Computed values

r2SCAN meta-GGA predicts that ZrCuKSe3 (Cmcm) has an ε_∞ (r2SCAN) of 8.79. r2SCAN meta-GGA predicts that SnZn2Se4 (I-42m) has an ε_∞ (r2SCAN) of 6.97. r2SCAN meta-GGA predicts that InSbSe (Pm) has an ε_∞ (r2SCAN) of 7.17. r2SCAN meta-GGA gives Cu2CdSiSe4 (P-42m) an ε_∞ (r2SCAN) of 8.76. r2SCAN meta-GGA predicts that AlCdSbSe (R3m) has an ε_∞ (r2SCAN) of 8.20. r2SCAN meta-GGA gives TlAlF4 (P4/mmm) an ε_∞ (r2SCAN) of 2.72. r2SCAN meta-GGA predicts that InMg2AgTe4 (I-42m) has an ε_∞ (r2SCAN) of 6.65. r2SCAN meta-GGA gives CuTaO3 (C2/m) an ε_∞ (r2SCAN) of 4.90. r2SCAN meta-GGA predicts that tetragonal Nb2Bi2SrO9 has an ε_∞ (r2SCAN) of 5.87. r2SCAN meta-GGA predicts that PdNa2S2 (Cmc2_1) has an ε_∞ (r2SCAN) of 6.15. r2SCAN meta-GGA gives anhydrite (CaSO4) an ε_∞ (r2SCAN) of 2.61. Experimentally, it has an electronic permittivity of 2.5 (anhydrite, polycrystal, optical frequencies). r2SCAN meta-GGA predicts that RuMo2Se4 (P-1) has an ε_∞ (r2SCAN) of 15.59. r2SCAN meta-GGA predicts that double perovskite CaSr2TeO6 has an ε_∞ (r2SCAN) of 3.44. r2SCAN meta-GGA gives Ga2Se5 (C2/m) an ε_∞ (r2SCAN) of 8.78. r2SCAN meta-GGA gives SnLaSbO6 (P312) an ε_∞ (r2SCAN) of 3.69. r2SCAN meta-GGA predicts that VNbO5 (P4/nmm) has an ε_∞ (r2SCAN) of 5.00. r2SCAN meta-GGA gives CdGaON (Pca21) an ε_∞ (r2SCAN) of 5.71. r2SCAN meta-GGA predicts that CaNd3O4Se2Br (Amm2) has an ε_∞ (r2SCAN) of 4.86. r2SCAN meta-GGA gives tetragonal LaOF an ε_∞ (r2SCAN) of 3.38. r2SCAN meta-GGA gives cubic perovskite SrSiO3 an ε_∞ (r2SCAN) of 3.67. r2SCAN meta-GGA gives AgGa5Se4S4 (P-42m) an ε_∞ (r2SCAN) of 6.40. r2SCAN meta-GGA predicts that Ag2S (Cmcm) has an ε_∞ (r2SCAN) of 9.06. r2SCAN meta-GGA gives pyrochlore Hf2La2O7 (Fd-3m) an ε_∞ (r2SCAN) of 4.30. r2SCAN meta-GGA gives Au2BaSiSe4 (C222_1) an ε_∞ (r2SCAN) of 7.03. r2SCAN meta-GGA predicts that AlMg2AgTe4 (I-42m) has an ε_∞ (r2SCAN) of 6.04. r2SCAN meta-GGA predicts that Ta2SbO6F (Imma) has an ε_∞ (r2SCAN) of 5.40. r2SCAN meta-GGA predicts that Al5Tm3O12 (Ia-3d) has an ε_∞ (r2SCAN) of 3.37. r2SCAN meta-GGA predicts that monoclinic Cu2GeS3 has an ε_∞ (r2SCAN) of 11.30. r2SCAN meta-GGA predicts that ordered Ga0.5Al0.5Sb (P-4m2) has an ε_∞ (r2SCAN) of 12.37. r2SCAN meta-GGA gives ordered Mg0.5Hg0.5S (P-4m2) an ε_∞ (r2SCAN) of 5.64. r2SCAN meta-GGA gives Nd4O4Se3 (Amm2) an ε_∞ (r2SCAN) of 7.41. r2SCAN meta-GGA gives TiGe2O6 (P42/mnm) an ε_∞ (r2SCAN) of 4.94.